At the PBEsol level, Na at the Sr position (Na_Sr) in double perovskite strontium aluminum niobate (25% Na) shows a calculated largest Eg near the Fermi energy of 3.156 eV and a calculated HOMO-LUMO energy gap ΔEHL of 0.000 eV.